Calculations on SF6 on the bare surface of amorphous InGaZnO4 (coverage 0.86 per nm², intact) with rev-vdW-DF2//r²SCAN+rVV10 (remark: not checked against measurements; one small patch, and a learned potential made the glass) yield an Ead (negative values indicate attraction to the surface) of -0.28 eV.

With ωB97M-V//r²SCAN+rVV10, we obtain for CoCp2 adsorbed on amorphous HfO2 with 6.7 OH per nm² (coverage 0.84 per nm², intact) (remark: not checked against measurements; one small patch, and a learned potential made the glass) an Ead (negative values indicate attraction to the surface) of -1.12 eV.

With r²SCAN+rVV10, we obtain for H2O2/H/Si0.5Ge0.5(100)-(2×1) with 1 ML H, i.e. one H per surface dimer atom (coverage 0.82 per nm², intact) (remark: not checked against measurements; one random arrangement of the alloy; at best metastable, as a reacted form is lower in r2SCAN+rVV10) an Ead (negative values indicate attraction to the surface) of -0.31 eV.

Calculations on NH3 adsorbed on bare Si(111), with adatoms and rest atoms (2×2) (coverage 0.65 per nm², intact) with r²SCAN+rVV10 (remark: this method missed its lab check) yield an Ead (negative values indicate attraction to the surface) of -0.88 eV.

With HSE06-D3//r²SCAN+rVV10, we obtain for MoO2Cl2 on the fluorinated β-Ga2O3(010) surface carrying 2.9 terminal and 8.7 bridging F atoms per nm² (coverage 0.73 per nm², intact) (remark: not checked against measurements; the surface is metastable, as it has a lower form) an Ead (negative values indicate attraction to the surface) of -1.61 eV.

Calculations on OH adsorbed on bare TiN(111), ending in Ti (coverage 1.08 per nm², intact) with r²SCAN+rVV10 (remark: this method missed its lab check; the slab's magnetism is unchecked; the slab's magnetism is probably much exaggerated; at best metastable, as a reacted form is lower in r2SCAN+rVV10) yield an Ead (negative values indicate attraction to the surface) of -5.68 eV.

Calculations on Al(CH3CH(CH2)CH3)2(CH3CH(CH3)O) adsorbed on Al-terminated γ-TiAl(110) with rev-vdW-DF2 (remark: this method missed its lab check; some starts fell apart, so it may be short-lived) yield an adsorption energy, with more negative values meaning stronger binding of -2.06 eV and a formation energy w.r.t. Al(s) + CH4(g) + H2O(g) + H2(g) of 4.41 eV.

Calculations on CO2 adsorbed on bare Co(0001) (coverage 1.19 per nm², intact) with rev-vdW-DF2 (remark: the same calculation in r2SCAN+rVV10 missed its lab check) yield an Ead (negative values indicate attraction to the surface) of -0.15 eV.

Calculations on SiMe2(NMe2)2 adsorbed on hydroxylated bixbyite Y2O3(111), with 3.1 bridging OH per nm² (coverage 0.52 per nm², intact) with RPBE-D3//r²SCAN+rVV10 (remark: not checked against measurements) yield an Ead (negative values indicate attraction to the surface) of -0.86 eV.

Calculations on C2H6 adsorbed on Si-terminated PtSi(011) (axes b < a < c) with optB88-vdW//rev-vdW-DF2 (remark: the same calculation in rev-vdW-DF2 missed its lab check) yield an adsorption energy, with more negative values meaning stronger binding of -0.31 eV and an energy of formation from CH4(g) and H2(g) of 0.41 eV.

Calculations on SiI3OCH(CH2N(CH3)2)(CH3) adsorbed on Si-terminated NiSi2(111) with r²SCAN+rVV10//rev-vdW-DF2 (remark: the same calculation in rev-vdW-DF2 missed its lab check) yield an adsorption energy, with more negative values meaning stronger binding of -1.48 eV and a formation energy (against CH4(g), NH3(g), H2O(g), SiH4(g), HI(g) and H2(g)) of 0.59 eV.

With vdW-DF2, we obtain for TiCl4(ads) on clean Pd(111) (coverage 0.95 per nm², intact) (remark: the same calculation in r2SCAN+rVV10 missed its lab check) an Ead (negative values indicate attraction to the surface) of -0.81 eV.

With RPBE-D3//r²SCAN+rVV10, we obtain for atomic O adsorbed on amorphous Si2N2O with 1.7 NH2, 3.4 OH and 3.4 NH per nm² (coverage 0.85 per nm²) (remark: not checked against measurements; one small patch, and a learned potential made the glass; the surface is metastable, as it has a lower form; a bond of the surface opens) an Ead (negative values indicate attraction to the surface) of -3.20 eV and a binding energy relative to ½ O2 (negative = more stable than ½ O2) of -0.31 eV.

With RPBE-D3//r²SCAN+rVV10, we obtain for aniline adsorbed on fluorinated wurtzite ZnO(10-10), with 11.9 F per nm² (coverage 0.75 per nm², intact) (remark: not checked against measurements; the surface is metastable, as it has a lower form; a bond of the surface opens) an Ead (negative values indicate attraction to the surface) of -1.25 eV.

Calculations on MeSH adsorbed on amorphous SiO2 with 2.1 OSiMe3 and 2.1 OH per nm² (coverage 0.69 per nm², intact) with ωB97M-V//r²SCAN+rVV10 (remark: not checked against measurements; distant slab atoms move, so it may depend on the cell's size; one small patch, and a learned potential made the glass; the surface is metastable, as it has a lower form) yield an Ead (negative values indicate attraction to the surface) of -0.52 eV.

With ωB97M-V//r²SCAN+rVV10, we obtain for Te(iPr)2 adsorbed on hydroxylated α-Al2O3(0001), with 15.3 bridging OH per nm² (coverage 0.73 per nm², intact) (remark: not checked against measurements) an Ead (negative values indicate attraction to the surface) of -0.80 eV.